DFT results

Calculations on Ba2YFeO6 (space group Fm-3m) with r2SCAN+U yield a magnetization of 0.00 T.

Calculations on ordered W0.5Mo0.5O2 (space group P-421m) with r2SCAN+U yield a magnetization of 0.00 T and a ferromagnetic stabilization energy relative to the lowest competing magnetic order of -17 meV per magnetic atom.